First-principles data

Compound	Space group	Method	Electron effective mass [m_e]
InCl4	C2/m, No. 12	r2SCAN+rVV10	2.20
PbRu2O6	P-31m	r2SCAN meta-GGA	1.20